Calculated properties

compound & symmetry & theory & result \\
\hline
Zr2Al3Si & P63/mmc & r²SCAN & magnetic moment per atom 0.00 μ_B/atom \\
Hg2 O4 Si1 & P42/n & HSE06 & ΔEf -1.39 eV per atom \\
V3BC & Cmcm & r²SCAN & mean atomic volume 10.1 A^3/atom \\
Al3 Co1 O6 & R3 & r2SCAN+U & ΔEf -2.83 eV per atom \\